PBEsol gives NaLiNb₂O₆ (space group R3) an average volume per atom of 11 Å3/atom.